Simulation summary

Task: estimate the r2SCAN result for yttrium on a lattice site (Y$_{\mathrm{C}}$) in diamond (carbon) (net charge -1 e).
Answer: distance between Y and its 4 nearest C neighbours 1.98 angstrom and stretching force constant between yttrium and each of its 4 nearest carbon atoms 27.9 eV/Å²